{"formula": "4H-SiC", "case": "Mg_C, 4H, C k site, charge state +2, 2 unpaired electrons, off-site Mg, free-carrier scattering neglected, defect concentration 1×10²⁰ cm⁻³", "xc": "HSE06 (partly with r²SCAN force constants) + T-matrix and Boltzmann transport", "remark": "the same calculation in r2SCAN missed its lab check on dopants that give free carriers; the defect's scattering is probably a little low; leaves out scattering by the defect's spin or reorientation; from a small supercell, whose images affect the defect strongly", "mean defect scattering rate of 2 THz phonons [ns⁻¹]": 0.95, "mean defect scattering rate of 3 THz phonons [ns⁻¹]": 34, "mean defect scattering rate of 4 THz phonons [ns⁻¹]": 73, "mean defect scattering rate of 6 THz phonons [ns⁻¹]": 120, "mean defect scattering rate of 8 THz phonons [ns⁻¹]": 200, "mean defect scattering rate of 12 THz phonons [ns⁻¹]": 220}
{"formula": "gaseous BMe2", "xc": "PBE0-D3(BJ)", "B-C bond length (central atom to ligand) [Å]": 1.544, "IAO atomic charge at the B centre [e]": 0.25, "atoms-in-molecules (AIM) charge of the central B atom [e]": 1.37}